Relaxed structures from a DFT study of Ca on Al's site next to interstitial H in AlN (P63mc)

They can include metastable forms and reference structures, such as a clean host or a free molecule. Learned potentials proposed many of the starting structures, and made any amorphous part.

A periodic cell (Al149CaHN150, charge +1, net moment 1 μB), relaxed in r2SCAN:
301
Lattice="15.5355 0 0 -7.7677 13.4541 0 0 0 14.9367" pbc="T T T"
Al 0 1.794 0
Al 3.105 1.796 -0.001
Al 6.213 1.798 0.001
Al 9.322 1.799 0
Al 12.431 1.796 -0.001
Al 1.553 4.478 -0.001
Al 4.662 4.483 0
Al 7.768 4.485 0
Al 10.874 4.484 -0.001
Al -0.001 7.175 -0.001
Al 3.113 7.167 -0.001
Al 6.217 7.173 0
Al 9.32 7.174 -0.001
Al -4.669 9.869 -0.001
Al -1.553 9.864 0.002
Al 1.55 9.864 0.008
Al 4.67 9.869 0.001
Al 7.768 9.867 -0.001
Al -6.218 12.56 0.001
Al -3.116 12.564 0
Al -0.001 12.569 0
Al 3.115 12.564 0.002
Al 6.217 12.56 0.002
N 0 1.794 1.9
N 3.104 1.795 1.897
N 6.213 1.797 1.9
N 9.321 1.797 1.9
N 12.431 1.796 1.897
N -1.553 4.478 1.895
N 1.553 4.478 1.895
N 4.662 4.483 1.899
N 7.768 4.485 1.9
N 10.874 4.484 1.899
N -3.115 7.169 1.892
N -0.001 7.176 1.912
N 3.115 7.167 1.892
N 6.216 7.174 1.899
N 9.32 7.175 1.899
N -4.671 9.872 1.895
N -1.556 9.866 1.921
N 1.549 9.864 1.932
N 4.672 9.871 1.898
N 7.768 9.869 1.898
N -6.218 12.56 1.9
N -3.118 12.565 1.896
N -0.002 12.571 1.894
N 3.117 12.566 1.899
N 6.216 12.559 1.902
Al 1.552 0.899 2.487
Al 4.657 0.906 2.483
Al 7.767 0.909 2.487
Al 10.878 0.908 2.481
Al 13.983 0.9 2.487
Al 0 3.586 2.488
Al 3.108 3.587 2.485
Al 6.215 3.59 2.488
Al 9.321 3.591 2.488
Al 12.428 3.588 2.485
Al -1.564 6.268 2.473
Al 1.563 6.268 2.472
Al 4.666 6.273 2.488
Al 7.769 6.277 2.488
Al 10.87 6.274 2.488
Al -3.129 8.96 2.458
Al -0.009 8.959 2.493
Al 3.13 8.956 2.458
Al 6.223 8.966 2.481
Al 9.316 8.967 2.483
Al -4.668 11.664 2.483
Al -1.559 11.681 2.457
Al 1.556 11.686 2.458
Al 4.666 11.663 2.486
Al 7.767 11.662 2.487
N 1.553 0.898 4.388
N 4.659 0.907 4.383
N 7.768 0.905 4.391
N 10.877 0.914 4.382
N 13.981 0.898 4.388
N 0 3.589 4.389
N 3.112 3.586 4.384
N 6.216 3.589 4.389
N 9.32 3.59 4.389
N 12.424 3.587 4.383
N -1.574 6.265 4.364
N 1.573 6.266 4.363
N 4.667 6.276 4.39
N 7.769 6.276 4.389
N 10.87 6.276 4.39
N -3.14 8.957 4.355
N 3.134 8.957 4.355
N 6.228 8.962 4.382
N 9.315 8.965 4.383
N -4.663 11.661 4.386
N -1.56 11.694 4.355
N 1.557 11.692 4.355
N 4.659 11.659 4.393
N 7.767 11.66 4.388
N -0.016 8.968 4.466
Al 1.586 9.884 4.809
Al -1.621 9.901 4.859
Al 0 1.795 4.978
Al 3.104 1.797 4.974
Al 6.211 1.801 4.974
Al 9.322 1.803 4.975
Al 12.433 1.801 4.976
Al -1.56 4.475 4.978
Al 1.559 4.474 4.977
Al 4.662 4.481 4.975
Al 7.768 4.485 4.977
Al 10.875 4.483 4.976
Al -0.002 7.097 4.956
Al -3.111 7.167 4.967
Al 3.111 7.166 4.965
Al 6.219 7.17 4.976
Al 9.319 7.173 4.976
Al -4.68 9.868 4.963
Al 4.691 9.858 4.957
Al 7.772 9.867 4.973
Al -6.219 12.562 4.976
Al -3.121 12.576 4.96
Al -0.002 12.569 4.957
Al 3.118 12.59 4.956
Al 6.218 12.561 4.977
H 2.751 10.55 6.42
N 1.904 10.069 6.726
N 0.007 6.932 6.803
N -1.882 10.064 6.753
N 0.001 1.788 6.877
N 3.105 1.79 6.875
N 6.213 1.796 6.878
N 9.323 1.793 6.879
N 12.433 1.795 6.876
N -1.573 4.444 6.877
N 1.576 4.437 6.876
N 4.665 4.477 6.878
N 7.769 4.484 6.878
N 10.873 4.481 6.878
N -3.101 7.177 6.877
N 3.106 7.162 6.877
N 6.216 7.174 6.88
N 9.322 7.174 6.879
N -4.703 9.876 6.868
N 4.702 9.87 6.875
N 7.773 9.87 6.875
N -6.22 12.562 6.876
N -3.143 12.596 6.866
N -0.01 12.554 6.877
N 3.134 12.593 6.874
N 6.224 12.563 6.878
Ca 0.011 9.043 7.326
Al 1.551 0.899 7.469
Al 4.651 0.928 7.477
Al 7.765 0.921 7.472
Al 10.891 0.925 7.473
Al 13.986 0.902 7.469
Al 0 3.579 7.465
Al 3.118 3.574 7.475
Al 6.219 3.591 7.47
Al 9.32 3.591 7.47
Al 12.421 3.577 7.474
Al -1.557 6.225 7.473
Al 1.561 6.216 7.475
Al 4.671 6.261 7.47
Al 7.77 6.273 7.47
Al 10.872 6.269 7.469
Al -3.211 8.942 7.499
Al 3.227 8.902 7.522
Al 6.242 8.965 7.472
Al 9.298 8.96 7.475
Al -4.679 11.67 7.47
Al 4.692 11.677 7.482
Al 7.771 11.663 7.47
Al -1.603 11.771 7.504
Al 1.571 11.799 7.524
N 1.555 0.896 9.368
N 4.661 0.898 9.372
N 7.768 0.892 9.369
N 10.875 0.897 9.371
N 13.982 0.896 9.369
N 0.001 3.586 9.368
N 3.112 3.584 9.373
N 6.216 3.587 9.368
N 9.321 3.587 9.368
N 12.426 3.585 9.373
N -1.553 6.275 9.374
N 1.556 6.273 9.376
N 4.66 6.279 9.37
N 7.769 6.278 9.368
N 10.878 6.28 9.368
N -3.107 8.971 9.377
N 3.107 8.967 9.385
N 6.215 8.969 9.37
N 9.321 8.969 9.371
N -4.66 11.66 9.369
N -1.557 11.664 9.38
N 1.552 11.663 9.386
N 4.662 11.66 9.375
N 7.768 11.659 9.369
N 0.002 8.981 9.562
Al 0 1.794 9.959
Al 3.104 1.794 9.965
Al 6.214 1.797 9.964
Al 9.323 1.797 9.963
Al 12.432 1.795 9.965
Al -1.553 4.481 9.963
Al 1.554 4.479 9.965
Al 4.662 4.482 9.962
Al 7.769 4.485 9.96
Al 10.875 4.484 9.961
Al -3.102 7.169 9.97
Al 0.001 7.173 9.992
Al 3.103 7.162 9.979
Al 6.216 7.173 9.962
Al 9.322 7.173 9.961
Al -4.667 9.869 9.972
Al -1.557 9.868 10.017
Al 1.557 9.867 10.024
Al 4.67 9.869 9.977
Al 7.769 9.868 9.965
Al -6.217 12.56 9.961
Al -3.118 12.563 9.976
Al -0.005 12.562 9.988
Al 3.117 12.565 9.979
Al 6.22 12.561 9.965
N 0 1.792 11.857
N 3.107 1.793 11.861
N 6.215 1.794 11.86
N 9.321 1.794 11.859
N 12.429 1.793 11.861
N -1.555 4.481 11.862
N 1.556 4.481 11.863
N 4.662 4.484 11.859
N 7.768 4.485 11.858
N 10.874 4.485 11.858
N -3.106 7.177 11.868
N 0.001 7.156 11.894
N 3.107 7.176 11.874
N 6.215 7.175 11.859
N 9.321 7.175 11.858
N -4.664 9.867 11.866
N -1.575 9.88 11.905
N 1.576 9.88 11.909
N 4.664 9.866 11.869
N 7.768 9.867 11.86
N -6.215 12.557 11.858
N -3.109 12.561 11.868
N -0.001 12.556 11.879
N 3.109 12.56 11.87
N 6.215 12.557 11.86
Al 1.552 0.898 12.449
Al 0 3.585 12.449
Al 3.109 3.587 12.45
Al 6.215 3.589 12.45
Al 9.321 3.59 12.449
Al 12.427 3.587 12.448
Al 7.768 6.277 12.449
Al 10.873 6.277 12.449
Al 0 8.967 12.437
Al 4.659 0.903 12.453
Al 7.768 0.904 12.454
Al 10.876 0.903 12.453
Al 13.983 0.898 12.45
Al -1.555 6.271 12.462
Al 1.554 6.27 12.464
Al 4.664 6.276 12.451
Al -3.117 8.968 12.47
Al 3.117 8.968 12.475
Al 6.219 8.967 12.452
Al 9.318 8.967 12.451
Al -4.665 11.662 12.454
Al -1.561 11.667 12.475
Al 1.559 11.668 12.478
Al 4.665 11.662 12.456
Al 7.768 11.661 12.45
N 1.553 0.897 14.348
N 4.66 0.901 14.349
N 7.768 0.903 14.349
N 13.982 0.897 14.348
N 0 3.586 14.346
N 3.109 3.588 14.347
N 6.215 3.589 14.347
N 9.321 3.589 14.347
N 12.426 3.588 14.346
N 4.665 6.276 14.347
N 7.768 6.278 14.347
N 10.871 6.277 14.346
N 6.217 8.968 14.349
N 9.319 8.968 14.347
N -4.664 11.662 14.349
N 7.767 11.661 14.348
N 10.875 0.901 14.35
N -1.557 6.276 14.359
N 1.556 6.275 14.361
N -3.112 8.969 14.367
N 0 8.971 14.356
N 3.111 8.969 14.372
N -1.557 11.665 14.37
N 1.555 11.665 14.374
N 4.663 11.662 14.351
Al -1.554 4.479 14.935
Al -3.113 7.169 14.934

A periodic cell (Al149CaHN150), relaxed in r2SCAN:
301
Lattice="15.5355 0 0 -7.7677 13.4541 0 0 0 14.9367" pbc="T T T"
Al 0 1.794 0.001
Al 3.105 1.794 0
Al 6.212 1.796 0.001
Al 9.319 1.798 0
Al 12.429 1.797 -0.001
Al -1.555 4.48 -0.001
Al 1.552 4.478 0.001
Al 4.661 4.483 0.001
Al 7.767 4.485 0.001
Al 10.873 4.486 -0.001
Al 3.112 7.167 0.001
Al 6.216 7.173 0
Al 9.32 7.175 -0.001
Al -4.666 9.869 -0.001
Al 1.545 9.863 0.003
Al 4.669 9.87 0.002
Al 7.77 9.867 -0.001
Al -6.215 12.558 0.001
Al -3.114 12.561 0.001
Al -0.006 12.567 0.001
Al 3.113 12.564 0.002
Al 6.217 12.56 0.003
N 0 1.793 1.901
N 3.105 1.794 1.898
N 6.212 1.796 1.899
N 9.319 1.797 1.899
N 12.431 1.796 1.897
N -1.554 4.477 1.893
N 1.552 4.477 1.895
N 4.661 4.483 1.899
N 7.767 4.485 1.9
N 10.873 4.485 1.898
N -3.116 7.172 1.889
N -0.002 7.176 1.903
N 3.115 7.167 1.892
N 6.215 7.174 1.899
N 9.319 7.175 1.898
N -4.668 9.871 1.893
N -1.555 9.865 1.903
N 1.549 9.864 1.924
N 4.673 9.872 1.898
N 7.77 9.869 1.897
N -6.216 12.559 1.901
N -3.116 12.562 1.895
N -0.005 12.57 1.892
N 3.117 12.566 1.898
N 6.216 12.559 1.902
Al 1.553 0.898 2.49
Al 4.658 0.899 2.488
Al 7.765 0.904 2.49
Al 10.877 0.909 2.483
Al 13.983 0.9 2.489
Al -0.002 3.587 2.49
Al 3.107 3.585 2.488
Al 6.214 3.588 2.489
Al 9.321 3.591 2.49
Al 12.427 3.59 2.487
Al -1.565 6.272 2.474
Al 1.558 6.271 2.473
Al 4.665 6.274 2.49
Al 7.769 6.278 2.49
Al 10.872 6.278 2.49
Al -3.119 8.965 2.474
Al -0.016 8.961 2.502
Al 3.126 8.958 2.457
Al 6.224 8.967 2.483
Al 9.322 8.969 2.487
Al -4.663 11.661 2.49
Al -1.559 11.669 2.473
Al 1.552 11.684 2.457
Al 4.665 11.664 2.487
Al 7.77 11.661 2.489
N 1.553 0.897 4.389
N 4.659 0.904 4.384
N 7.767 0.904 4.391
N 10.876 0.916 4.382
N 13.981 0.898 4.39
N -0.002 3.588 4.39
N 3.111 3.584 4.384
N 6.215 3.589 4.389
N 9.319 3.591 4.389
N 12.423 3.587 4.384
N -1.577 6.264 4.359
N 1.573 6.264 4.36
N 4.666 6.276 4.391
N 7.768 6.277 4.389
N 10.869 6.276 4.389
N -3.132 8.958 4.359
N -0.01 8.965 4.446
N 3.137 8.958 4.351
N 6.23 8.962 4.382
N 9.317 8.966 4.384
N -4.662 11.66 4.39
N -1.557 11.685 4.36
N 1.558 11.693 4.351
N 4.66 11.661 4.393
N 7.767 11.66 4.39
Al 1.578 9.881 4.808
Al 0.001 1.795 4.98
Al 3.106 1.794 4.979
Al 6.209 1.797 4.977
Al 9.319 1.802 4.978
Al 12.432 1.803 4.978
Al -1.56 4.481 4.982
Al 1.558 4.477 4.98
Al 4.66 4.48 4.977
Al 7.767 4.485 4.978
Al 10.874 4.486 4.979
Al -0.006 7.106 4.964
Al -3.109 7.175 4.974
Al 3.106 7.168 4.964
Al 6.219 7.171 4.978
Al 9.321 7.175 4.979
Al -4.668 9.864 4.982
Al -1.618 9.897 4.964
Al 4.692 9.858 4.956
Al 7.777 9.866 4.978
Al -6.213 12.559 4.98
Al -3.113 12.567 4.98
Al -0.008 12.562 4.964
Al 3.115 12.59 4.956
Al 6.22 12.561 4.979
H 2.772 10.571 6.399
N 1.932 10.086 6.712
N 0.003 6.916 6.795
N -1.778 10 6.795
N 0 1.788 6.879
N 3.105 1.793 6.878
N 6.21 1.801 6.879
N 9.319 1.795 6.881
N 12.431 1.795 6.877
N -1.579 4.44 6.879
N 1.579 4.432 6.877
N 4.663 4.479 6.879
N 7.766 4.484 6.879
N 10.869 4.483 6.881
N -3.108 7.176 6.878
N 3.102 7.165 6.878
N 6.213 7.174 6.881
N 9.316 7.172 6.881
N -4.713 9.868 6.879
N 4.711 9.873 6.874
N 7.77 9.87 6.877
N -6.22 12.562 6.879
N -3.141 12.607 6.877
N -0.012 12.559 6.878
N 3.137 12.599 6.874
N 6.226 12.565 6.879
Ca 0.087 9.021 7.378
Al 1.554 0.898 7.468
Al 4.65 0.915 7.475
Al 7.756 0.911 7.47
Al 10.887 0.927 7.473
Al 13.986 0.904 7.469
Al -0.003 3.582 7.463
Al 3.117 3.57 7.475
Al 6.216 3.59 7.47
Al 9.318 3.592 7.47
Al 12.417 3.58 7.474
Al -1.559 6.235 7.463
Al 1.548 6.211 7.467
Al 4.666 6.263 7.47
Al 7.769 6.275 7.47
Al 10.876 6.28 7.468
Al 3.233 8.91 7.515
Al -3.148 8.988 7.463
Al 6.245 8.966 7.473
Al 9.308 8.965 7.474
Al -4.668 11.662 7.463
Al -1.615 11.691 7.467
Al 4.693 11.68 7.481
Al 7.775 11.662 7.469
Al 1.564 11.801 7.515
N 1.553 0.897 9.37
N 4.659 0.903 9.375
N 7.766 0.895 9.371
N 10.873 0.898 9.372
N 13.979 0.897 9.37
N -0.002 3.586 9.369
N 3.11 3.585 9.375
N 6.214 3.589 9.37
N 9.318 3.587 9.37
N 12.422 3.584 9.374
N -1.555 6.274 9.374
N 1.554 6.272 9.375
N 4.657 6.28 9.371
N 7.765 6.278 9.37
N 10.873 6.278 9.37
N -3.112 8.972 9.374
N 3.106 8.969 9.382
N 6.213 8.969 9.372
N 9.314 8.967 9.374
N -4.664 11.661 9.369
N -1.56 11.665 9.375
N 1.552 11.661 9.382
N 4.661 11.661 9.376
N 7.766 11.66 9.37
N 0.009 8.975 9.616
Al 0 1.795 9.958
Al 3.105 1.793 9.964
Al 6.211 1.796 9.962
Al 9.318 1.796 9.961
Al 12.429 1.796 9.964
Al -1.556 4.484 9.959
Al 1.552 4.479 9.963
Al 4.66 4.483 9.962
Al 7.767 4.485 9.96
Al 10.873 4.486 9.959
Al -3.104 7.178 9.957
Al -0.003 7.169 10
Al 3.098 7.164 9.975
Al 6.214 7.173 9.961
Al 9.321 7.174 9.959
Al -4.663 9.866 9.959
Al -1.562 9.868 10
Al 1.558 9.87 10.037
Al 4.668 9.869 9.976
Al 7.769 9.867 9.964
Al -6.214 12.558 9.958
Al -3.113 12.56 9.963
Al -0.016 12.557 9.975
Al 3.113 12.564 9.976
Al 6.219 12.561 9.964
N -0.002 1.792 11.858
N 3.105 1.793 11.862
N 6.213 1.795 11.86
N 9.32 1.795 11.86
N 12.428 1.792 11.861
N -1.557 4.479 11.861
N 1.555 4.479 11.863
N 4.661 4.485 11.86
N 7.766 4.485 11.859
N 10.872 4.484 11.858
N -0.001 7.145 11.901
N -3.108 7.176 11.863
N 3.105 7.177 11.873
N 6.213 7.175 11.86
N 9.318 7.175 11.858
N -4.669 9.867 11.861
N -1.581 9.882 11.901
N 1.584 9.885 11.919
N 4.664 9.866 11.869
N 7.765 9.868 11.861
N -6.217 12.558 11.858
N -3.112 12.563 11.863
N 0 12.556 11.873
N 3.108 12.562 11.869
N 6.214 12.558 11.861
Al 1.551 0.897 12.448
Al 4.658 0.9 12.449
Al 13.982 0.898 12.45
Al -0.002 3.586 12.447
Al 3.107 3.586 12.449
Al 6.214 3.589 12.449
Al 9.32 3.59 12.448
Al 12.426 3.588 12.447
Al 7.768 6.278 12.448
Al 10.873 6.279 12.445
Al -0.004 8.968 12.415
Al 9.319 8.968 12.447
Al -4.664 11.661 12.447
Al 7.768 11.661 12.45
Al 7.766 0.901 12.451
Al 10.874 0.903 12.452
Al -1.56 6.27 12.46
Al 1.553 6.268 12.465
Al 4.662 6.276 12.451
Al -3.118 8.97 12.46
Al 3.117 8.968 12.478
Al 6.218 8.967 12.452
Al -1.564 11.666 12.465
Al 1.557 11.671 12.478
Al 4.663 11.663 12.455
N 1.552 0.897 14.348
N 4.66 0.9 14.348
N 7.767 0.903 14.347
N 10.874 0.901 14.35
N 13.982 0.897 14.349
N -0.001 3.585 14.346
N 3.108 3.587 14.348
N 6.214 3.589 14.348
N 9.319 3.589 14.347
N 12.425 3.587 14.346
N 4.665 6.276 14.347
N 7.767 6.278 14.347
N 10.869 6.276 14.344
N 0 8.97 14.342
N 6.217 8.968 14.35
N 9.318 8.968 14.346
N -4.664 11.662 14.346
N 7.767 11.661 14.349
N -1.56 6.274 14.358
N 1.557 6.274 14.361
N -3.115 8.968 14.358
N 3.113 8.968 14.373
N -1.557 11.667 14.361
N 1.554 11.667 14.373
N 4.663 11.662 14.351
Al -3.114 7.172 14.934
Al -0.003 7.178 14.931
Al -1.553 9.864 14.931

A periodic cell (Al149CaHN150, charge -2), relaxed in r2SCAN:
301
Lattice="15.5355 0 0 -7.7677 13.4541 0 0 0 14.9367" pbc="T T T"
Al -0.001 1.794 0.003
Al 3.107 1.795 0
Al 6.214 1.795 0.004
Al 9.32 1.794 0.005
Al 12.428 1.794 0.004
Al -1.553 4.485 0.003
Al 4.659 4.49 0.006
Al 7.766 4.485 0.007
Al 10.874 4.485 0.005
Al -3.109 7.172 -0.001
Al 6.209 7.174 0.006
Al 9.32 7.175 0.004
Al 7.767 9.866 0
Al -6.215 12.557 0.001
Al 0.002 12.56 -0.001
Al 3.107 12.557 0.003
Al 6.213 12.558 0.003
N -0.002 1.791 1.899
N 3.105 1.792 1.896
N 6.213 1.797 1.902
N 9.32 1.796 1.901
N 12.428 1.794 1.9
N -1.553 4.482 1.895
N 1.551 4.463 1.869
N 4.658 4.492 1.904
N 7.766 4.486 1.905
N 10.872 4.485 1.901
N -3.112 7.171 1.888
N -0.001 7.183 1.874
N 3.11 7.174 1.866
N 6.206 7.174 1.904
N 9.318 7.174 1.902
N -4.673 9.872 1.889
N -1.571 9.876 1.866
N 1.547 9.863 1.874
N 4.678 9.879 1.869
N 7.768 9.868 1.896
N -6.217 12.558 1.899
N -3.118 12.565 1.889
N 0.001 12.563 1.888
N 3.11 12.557 1.895
N 6.216 12.56 1.899
Al 1.553 0.898 2.492
Al 4.658 0.899 2.491
Al 7.767 0.893 2.496
Al 10.873 0.893 2.494
Al 13.98 0.897 2.494
Al 0.001 3.589 2.492
Al 3.103 3.589 2.49
Al 6.207 3.593 2.497
Al 9.32 3.588 2.496
Al 12.431 3.591 2.494
Al -1.544 6.286 2.494
Al 1.557 6.266 2.452
Al 4.638 6.291 2.521
Al 7.76 6.282 2.497
Al 10.878 6.28 2.496
Al -3.115 8.968 2.47
Al -0.019 8.98 2.493
Al 3.119 8.973 2.452
Al 6.211 8.972 2.49
Al 9.318 8.97 2.491
Al 1.552 11.648 2.494
Al -4.662 11.66 2.491
Al -1.557 11.667 2.47
Al 4.659 11.658 2.492
Al 7.766 11.66 2.492
N 1.574 6.19 4.3
N 3.194 8.995 4.3
N 1.553 0.895 4.391
N 4.658 0.905 4.385
N 7.768 0.898 4.393
N 10.873 0.898 4.387
N 13.981 0.897 4.391
N -0.005 3.574 4.39
N 3.115 3.571 4.384
N 6.208 3.594 4.394
N 9.318 3.589 4.393
N 12.426 3.588 4.387
N -1.543 6.282 4.371
N 4.624 6.3 4.415
N 7.759 6.28 4.394
N 10.873 6.277 4.393
N -3.152 8.962 4.352
N -0.088 9.02 4.364
N 6.233 8.971 4.384
N 9.313 8.967 4.385
N 1.555 11.649 4.371
N -4.664 11.662 4.39
N -1.569 11.702 4.352
N 4.67 11.671 4.39
N 7.769 11.661 4.391
Al -1.623 9.906 4.943
Al -0.003 1.792 4.984
Al 3.109 1.793 4.982
Al 6.213 1.795 4.979
Al 9.321 1.791 4.981
Al 12.425 1.795 4.98
Al -1.547 4.501 4.984
Al 1.558 4.468 4.974
Al 4.645 4.506 4.982
Al 7.763 4.487 4.98
Al 10.877 4.486 4.981
Al -3.082 7.178 4.971
Al 0.107 7.18 5.002
Al 6.188 7.178 4.982
Al 9.319 7.175 4.979
Al 2.977 7.25 5.026
Al 1.602 9.771 5.002
Al -4.671 9.862 4.982
Al 4.677 9.871 4.974
Al 7.769 9.864 4.982
Al 0.01 12.534 4.971
Al 3.096 12.543 4.984
Al -6.215 12.557 4.983
Al -3.109 12.568 4.982
Al 6.214 12.56 4.984
H 1.512 8.096 5.651
N -0.031 6.803 6.824
N -1.794 10.005 6.779
N 1.861 10.079 6.824
N 0.001 1.782 6.883
N 3.11 1.786 6.882
N 6.216 1.799 6.881
N 9.319 1.803 6.884
N 12.429 1.793 6.879
N -1.596 4.407 6.881
N 1.59 4.414 6.877
N 4.672 4.475 6.888
N 7.768 4.484 6.882
N 10.865 4.482 6.884
N -3.114 7.171 6.881
N 3.139 7.157 6.95
N 6.228 7.17 6.888
N 9.317 7.171 6.881
N -4.717 9.867 6.88
N 4.74 9.87 6.877
N 7.776 9.867 6.882
N -6.218 12.559 6.881
N -3.136 12.605 6.88
N 0 12.565 6.881
N 3.153 12.633 6.881
N 6.225 12.561 6.883
Ca 0.059 8.935 7.352
Al 1.556 0.896 7.467
Al 4.658 0.911 7.474
Al 7.766 0.896 7.465
Al 10.884 0.925 7.474
Al 13.981 0.897 7.467
Al -0.001 3.585 7.458
Al 3.125 3.568 7.474
Al 6.219 3.587 7.469
Al 9.316 3.591 7.471
Al 12.409 3.565 7.474
Al -1.584 6.196 7.471
Al 1.562 6.209 7.471
Al 4.676 6.27 7.481
Al 7.771 6.275 7.469
Al 10.874 6.28 7.465
Al -3.146 8.988 7.454
Al 3.171 8.997 7.471
Al 6.241 8.963 7.474
Al 9.307 8.964 7.474
Al -4.661 11.66 7.46
Al -1.589 11.684 7.454
Al 1.61 11.727 7.471
Al 4.662 11.662 7.458
Al 7.769 11.658 7.467
N 1.555 0.895 9.371
N 4.663 0.901 9.376
N 7.768 0.901 9.371
N 10.876 0.908 9.378
N 13.98 0.898 9.371
N -0.001 3.583 9.369
N 3.116 3.579 9.378
N 6.22 3.585 9.373
N 9.319 3.589 9.374
N 12.419 3.581 9.378
N -1.569 6.261 9.386
N 1.558 6.261 9.387
N 4.677 6.269 9.387
N 7.772 6.275 9.373
N 10.871 6.276 9.371
N -3.113 8.969 9.37
N 3.125 8.974 9.387
N 6.226 8.966 9.378
N 9.318 8.965 9.376
N -4.661 11.66 9.368
N -1.557 11.665 9.37
N 1.561 11.681 9.386
N 4.664 11.663 9.369
N 7.77 11.659 9.371
N 0.006 8.966 9.621
Al 3.108 7.175 9.945
Al 0 1.793 9.953
Al 3.109 1.791 9.962
Al 6.217 1.793 9.96
Al 9.32 1.795 9.961
Al 12.429 1.793 9.965
Al -1.558 4.477 9.96
Al 1.556 4.476 9.96
Al 4.666 4.481 9.962
Al 7.768 4.484 9.962
Al 10.873 4.485 9.961
Al -3.105 7.177 9.955
Al -0.002 7.16 9.987
Al 6.22 7.173 9.962
Al 9.323 7.173 9.96
Al -4.659 9.864 9.955
Al -1.555 9.867 9.985
Al 1.566 9.876 9.987
Al 4.669 9.868 9.96
Al 7.771 9.866 9.962
Al -6.212 12.556 9.955
Al -3.105 12.557 9.955
Al -0.001 12.554 9.955
Al 3.112 12.564 9.96
Al 6.215 12.557 9.953
N 0 1.789 11.855
N 3.106 1.79 11.861
N 6.215 1.796 11.861
N 9.321 1.796 11.862
N 12.43 1.793 11.865
N -1.559 4.473 11.861
N 1.557 4.47 11.862
N 4.664 4.479 11.861
N 7.768 4.484 11.863
N 10.872 4.484 11.862
N -0.002 7.137 11.891
N -3.111 7.175 11.861
N 3.11 7.173 11.857
N 6.22 7.175 11.861
N 9.32 7.174 11.861
N -4.669 9.867 11.857
N -1.586 9.885 11.89
N 1.585 9.887 11.891
N 4.675 9.87 11.862
N 7.771 9.868 11.861
N -6.215 12.557 11.856
N -3.112 12.564 11.857
N -0.002 12.561 11.861
N 3.115 12.567 11.861
N 6.218 12.559 11.855
Al 1.553 0.896 12.446
Al 4.661 0.898 12.447
Al 7.767 0.897 12.449
Al 13.983 0.896 12.448
Al -0.002 3.584 12.444
Al 3.111 3.583 12.447
Al 1.558 6.269 12.447
Al 4.662 6.278 12.44
Al 10.875 6.279 12.449
Al 0.001 8.969 12.38
Al 3.117 8.97 12.447
Al 6.22 8.968 12.447
Al 9.32 8.969 12.447
Al -4.661 11.66 12.443
Al 4.663 11.663 12.444
Al 7.768 11.661 12.446
Al 10.876 0.899 12.451
Al 6.215 3.587 12.453
Al 9.32 3.588 12.452
Al 12.426 3.585 12.451
Al -1.558 6.269 12.452
Al 7.768 6.278 12.453
Al -3.116 8.969 12.452
Al -1.558 11.668 12.452
Al 1.559 11.669 12.452
N 1.552 0.897 14.346
N 4.661 0.9 14.345
N 7.767 0.903 14.346
N 10.874 0.9 14.35
N 13.982 0.897 14.347
N -0.005 3.582 14.339
N 3.113 3.584 14.342
N 12.425 3.586 14.35
N -1.562 6.272 14.347
N 1.558 6.271 14.342
N 4.666 6.275 14.336
N 10.869 6.276 14.346
N -3.119 8.965 14.347
N -0.003 8.971 14.309
N 3.116 8.969 14.342
N 6.22 8.966 14.342
N 9.318 8.967 14.345
N -4.664 11.662 14.341
N -1.556 11.672 14.347
N 1.555 11.67 14.347
N 4.663 11.667 14.339
N 7.767 11.661 14.346
N 6.214 3.589 14.352
N 9.319 3.589 14.351
N 7.767 6.278 14.352
Al 1.553 4.478 14.924
Al -0.001 7.184 14.916
Al 3.111 7.173 14.923
Al -4.665 9.868 14.934
Al -1.552 9.865 14.911
Al 1.546 9.863 14.916
Al 4.666 9.87 14.924
Al -3.11 12.56 14.934
